{"compound": "TiRhCuSn", "space_group": "F-43m, No. 216", "method": "vdW-DF2", "remark": "doubtful: the cell is unstable against strain in DFT", "elastic constant C11 [GPa]": 110.6, "elastic constant C12 [GPa]": 124.5, "elastic constant C44 [GPa]": 38.41}
{"compound": "Sc2Au3Zn", "space_group": "P-3m1, No. 164", "method": "PBEsol", "remark": "doubtful: the cell is unstable against strain in DFT", "elastic constant C11 [GPa]": 106.5, "elastic constant C12 [GPa]": 174.3, "elastic constant C13 [GPa]": 80.11, "elastic constant C33 [GPa]": 194.0, "elastic constant C44 [GPa]": -4.11}
{"compound": "KCaP", "space_group": "P-62m", "method": "PET-MAD-S 1.6+D3(BJ) (machine-learned potential)", "remark": "doubtful: the cell is unstable against strain in DFT", "elastic constant C11 [GPa]": 36.86, "elastic constant C12 [GPa]": 52.63, "elastic constant C13 [GPa]": 22.66, "elastic constant C33 [GPa]": 67.39, "elastic constant C44 [GPa]": 14.36}
{"compound": "TiPt2", "space_group": "I4/mmm, No. 139", "method": "PBEsol", "remark": "doubtful: the cell is unstable against strain in DFT", "elastic constant C11 [GPa]": 202.9, "elastic constant C12 [GPa]": 283.1, "elastic constant C13 [GPa]": 190.4, "elastic constant C33 [GPa]": 303.7, "elastic constant C44 [GPa]": 88.40}
{"compound": "BaRu2Cd", "space_group": "R-3m, No. 166", "method": "HSE06", "elastic constant C11 [GPa]": 87.86, "elastic constant C12 [GPa]": 214.8, "elastic constant C13 [GPa]": 13.03, "elastic constant C33 [GPa]": 105.8, "elastic constant C44 [GPa]": 10.08}
{"compound": "TiSi", "space_group": "P4/mmm, No. 123", "method": "PBEsol", "remark": "doubtful: the cell is unstable against strain in DFT", "elastic constant C11 [GPa]": 274.8, "elastic constant C12 [GPa]": 46.15, "elastic constant C13 [GPa]": 107.5, "elastic constant C33 [GPa]": 271.8, "elastic constant C44 [GPa]": 92.59}
{"compound": "Au2AgGa", "space_group": "P4/mmm, No. 123", "method": "PET-OMat-S (machine-learned potential)", "elastic constant C11 [GPa]": 85.87, "elastic constant C12 [GPa]": 83.13, "elastic constant C13 [GPa]": 92.83, "elastic constant C33 [GPa]": 137.8, "elastic constant C44 [GPa]": -5.16}
{"compound": "ZnIn2GeO6", "space_group": "P-3m1", "method": "LDA", "elastic constant C11 [GPa]": 178.3, "elastic constant C12 [GPa]": 118.5, "elastic constant C13 [GPa]": 68.62, "elastic constant C33 [GPa]": 88.13, "elastic constant C44 [GPa]": -2.12}